[r2SCAN+rVV10] tetragonal CsMg4Sb3 [P4/mmm, #123]: electron effective mass m* = 0.37 m0